Simulation summary

r²SCAN+rVV10 shifted to the HSE06 gap predicts that KTl2Cl4 [C2/m] has a refractive index at 589 nm for light polarized at 6° to a of 1.91, a refractive index n along [010] at λ = 589 nm of 1.91 and a n(589 nm) nearly ⊥ ab of 1.95.